Calculated properties

r²SCAN with HSE06 band edges run on ZnInGaO4 [Cmcm], Mg on In's site (remark: further charges may be stable) finished: FWHM at 300 K of the luminescence from electron capture by a centre of charge 0 = 0.61 eV
r²SCAN with HSE06 band edges run on ordered Mg0.5Cd0.5O [Cm, no. 8], N(O) center, site 2a at 0.31 0 0.46 finished: 300 K emission peak width (FWHM) for capture of a VBM hole by the -1 charge state = 0.44 eV
r²SCAN with HSE06 band edges run on SrY2O4 [Fd-3m, no. 227], O(i) center finished: FWHM at 300 K of the luminescence from electron capture by a centre of charge -1 = 0.78 eV
r²SCAN with HSE06 band edges run on Ba2GaNbO6 [Fm-3m], Si on Ga's site (remark: further charges may be stable) finished: 300 K emission peak width (FWHM) for capture of a VBM hole by the 0 charge state = 0.63 eV